Calculations on a substitutional Au dopant next to a substitutional In dopant in diamond cubic elemental silicon (charge +1, spin 1/2, about Cs symmetry, nucleus: Si with 4 Si at 2.35 to 2.36 Å, 3.76 Å from the atom with the most spin) with DFT-HSE06 (remark: the isotropic part lacks core polarization) yield a ²⁹Si HFC A$_{xx}$ (principal value of smallest magnitude) of -6.33 MHz, a ²⁹Si A-tensor principal component of second-largest magnitude of -6.57 MHz and a ²⁹Si principal hyperfine coupling constant of largest magnitude of -16.3 MHz.
Calculations on a substitutional Mn impurity at the Hf site in zircon-type hafnium(IV) silicate (charge 0, spin 3/2, about C2v symmetry, nucleus: Si with 4 O at 1.60 to 1.64 Å, 2.66 Å from the atom with the most spin) with DFT-HSE06 (remark: the isotropic part lacks core polarization) yield a ²⁹Si HFC A$_{xx}$ (principal value of smallest magnitude) of -4.29 MHz, a ²⁹Si A-tensor principal component of second-largest magnitude of -4.85 MHz and a ²⁹Si principal hyperfine coupling constant of largest magnitude of -7.72 MHz.
With DFT-HSE06, we obtain for a substitutional Sc impurity at the Si site in 3C-carborundum (3C polytype, charge 0, spin 1/2, about C3v symmetry, nucleus: Si with 4 C at 1.88 to 1.89 Å, 3.57 Å from the atom with the most spin, mean of 3 alike) (remark: the isotropic part lacks core polarization) a ²⁹Si HFC A$_{xx}$ (principal value of smallest magnitude) of 0.50 MHz, a ²⁹Si A-tensor principal component of second-largest magnitude of 1.05 MHz and a ²⁹Si principal hyperfine coupling constant of largest magnitude of 1.19 MHz.
With DFT-HSE06, we obtain for a substitutional Sn impurity at the Ge site next to a Si monovacancy in zinc-blende SiGe (#216) (an ordered alloy, charge -1, spin 1/2, about Cs symmetry, nucleus: Si with 3 Ge at 2.39 to 2.45 Å and 1 Sn at 2.73 Å, 4.29 Å from the atom with the most spin, mean of 2 alike) (remark: sensitive to the k-mesh; the isotropic part lacks core polarization) a ²⁹Si HFC A$_{xx}$ (principal value of smallest magnitude) of -64.5 MHz, a ²⁹Si A-tensor principal component of second-largest magnitude of -64.8 MHz and a ²⁹Si principal hyperfine coupling constant of largest magnitude of -95.9 MHz.